HSE06 run on ZnLiRbTeS in No. 20 finished: electron effective mass = 0.23 m_e
GGA-PBEsol run on Ag₈Pt(001) surface in No. 139, 6.0 Å slab (remark: doubtful) finished: density of states within about 0.2 eV of the Fermi level = 0.340 states/eV per atom
r²SCAN run on InPdPtCa in No. 216, Cd_Ca, sublattice concentration 1/8 finished: substitution energy = 0.8 eV
HSE06 run on La3IrO7 in Cmcm (remark: doubtful) finished: calculated band gap = 0.9 eV
PBEsol+DMFT run on Sn₄AgNi₂(0001) surface in No. 166, 8.8 Å slab finished: largest lasting moment of a d shell in the paramagnet = 0.074 μB, largest instantaneous moment of a d shell = 0.964 μB, mass enhancement of the quasiparticles = 1.152
r²SCAN run on SnZr₂(001) surface in No. 139, 14.3 Å slab finished: surface energy = 2.4 J/m2
HSE06 run on Ba₇Sb₄O in No. 12 finished: formation energy = -1.4 eV/atom
MACE-MPA-0 (machine-learned potential) run on Al₇Cu₂Sc₃ in No. 12, Sn_Al (6-fold site), sublattice concentration 1/21 finished: substitution energy = 0.7 eV
LDA run on Ru4RhAl5 in P4/mmm finished: density of states within about 0.2 eV of the Fermi level = 0.673 states/eV per atom
HSE06 run on Ca4NBiSe in Cmcm, neutral Ca vacancy (site 3 of 3), 28-atom cell finished: calculated widest gap near the Fermi level = 1.590 eV, calculated gap between filled and empty levels = 0.000 eV
PET-OMat-S (machine-learned potential) run on Cs4CrSe2S2 in C2 finished: volume = 40 Å³/atom
GGA-PBEsol run on Ru3Pt2 in I4/mmm finished: density of states within about 0.4 eV of the Fermi level = 1.075 states/eV per atom
EAM (force field) run on TiPt3CuAg in Pm (remark: doubtful: it relaxed to a cell whose proportions differ from the given one's by over 8%) finished: volume = 15 Å³/atom
PET-OMat-S (machine-learned potential) run on Ni₂CaSiAs in No. 107 finished: elastic constant C44 = 59.06 GPa, Poisson's ratio (Hill average) = 0.279, longitudinal speed of sound in a polycrystal = 5.508 km/s, transverse speed of sound in a polycrystal = 3.047 km/s, elastic Debye temperature = 402.2 K
HSE06 run on Ga₃Rh₄Hf in No. 123 finished: density of states within about 0.4 eV of the Fermi level = 0.267 states/eV per atom
GGA-PBEsol run on YK₂O₆I(110) surface in No. 225, 5.8 Å slab finished: calculated band gap = 2.2 eV
PET-OMat-S (machine-learned potential) run on IrMgLi₂ in No. 215, Cd_Mg (next to 4 Ir, 4 Li and 6 Mg), sublattice concentration 1/8 finished: substitution energy = 0.5 eV
LDA run on Ga₂SiSe(110) surface in No. 122, 10.0 Å slab finished: ionization potential = 5.2 eV
HSE06 run on In₂PdSc(110) surface in No. 12, 9.0 Å slab finished: work function = 3.9 eV
BLYP run on Al₂HgZn₃Ba₂Ge₂ in No. 5 (remark: doubtful: it includes the strain energy of another functional's geometry) finished: formation energy = -0.5 eV/atom
r²SCAN run on SnZn₄Au₃Ba₂ in No. 115, neutral v_Zn (site 3 of 3), 30-atom simulation cell finished: mean outward shift of the defect site's first shell of neighbours = -0.080 Å, largest shift of a host atom = 0.396 Å
r²SCAN run on Cd₅STe₃Se in No. 6 finished: formation energy = -0.6 eV/atom
LDA run on Sc₄GeTe₄ in No. 12 finished: density of states within about 0.2 eV of the Fermi level = 0.152 states/eV per atom
HSE06 run on CsBiSTe in R3m, (11-20) surface, 10.9 Å film finished: electron affinity = 2.4 eV